First-principles data

We ran PBE on an ultrathin sheet of monoclinic MoWSe3Te [C2/m] (2 layers) and found that its ionization energy is 4.46 eV. We ran PBEsol on the (001) surface of gamma-SnF2 [P41212] (8.2 Å film) and found that its ionization energy is 5.78 eV.